Calculations on the (110) face of cubic CeO₂ (9.5 Å thick film) with r2SCAN+D4 yield a conduction band minimum below the vacuum level of 3.22 eV. Experimentally, CeO2 (Fm-3m) has an electron affinity of 4 eV (from conduction band minimum versus vacuum).